First-principles data

We ran PBEsol + non-self-consistent spin-orbit coupling on rescaled r2SCAN geometries on a free-standing (01-12) slab, 1.48 nm thick, of Al3Pt2 (P-3m1) (at 300 K, for charge transport in the [2-1-10] direction in a slab of 21 atomic planes) (remark: not checked against measurements) and found that its ballistic Landauer conductance per unit width at μ − E_F = -0.2 eV is 9.67 G₀/nm, its ballistic Landauer conductance per unit width at μ − E_F = -0.1 eV is 10.0 G₀/nm, its ballistic Landauer conductance per unit width at μ − E_F = +0.1 eV is 7.82 G₀/nm and its ballistic Landauer conductance per unit width at μ − E_F = +0.2 eV is 7.28 G₀/nm.

When loss of the CH3N(CH3)CH2CHN(CH3)CH3 ligand from adsorbed Ni(CH3N(CH3)CH2CHN(CH3)CH3)Cl2, giving NiCl2* + CH3N(CH3)CH2CHN(CH3)CH3*, on Ni(111) is calculated with rev-vdW-DF2 (remark: this method missed its lab check; the barrier may be far too high, as the path may not begin at the reactant's lowest pose), the E_TS − E_IS, with the adsorbed reactant as initial state is 0.97 eV.